With HSE06 on r2SCAN geometries, we obtain for an O atom (bonded to 2 Ga and 2 Zn; 3.95 Å from the defect) at interstitial H (charge -1; as a hydroxyl; nearest metals Ga at 2.2 Å, Ga at 2.3 Å, Ga at 2.6 Å, Zn at 2.7 Å and Ga at 2.8 Å) in amorphous InGaZnO4 (cooled at 270 K/ps) (remark: such values missed their lab check; a learned potential made the glass; metals trap two of the electrons, and in HSE06 such forms are almost never as stable as charge +1; includes a lasting rearrangement of the glass) a NQCC C_Q for ¹⁷O of 2.71 MHz.